Computed values

- orthorhombic TiIrO4 (Cmmm, #65): SevenNet-0 (machine-learned potential) (remark: without LO-TO splitting) maximum zone-center phonon frequency (no LO-TO splitting) 712 1/cm
- tetragonal Fe3Co2Ni (P4/mmm, #123): PET-OMat-S (machine-learned potential) (remark: without LO-TO splitting) maximum zone-center phonon frequency (no LO-TO splitting) 247 1/cm
- trigonal Ga3AlAs3Sb (P3m1, #156): PBE (remark: without LO-TO splitting) maximum zone-center phonon frequency (no LO-TO splitting) 325 1/cm
- trigonal Ni2GaAl2 (P3m1, #156): LDA (remark: without LO-TO splitting) maximum zone-center phonon frequency (no LO-TO splitting) 373 1/cm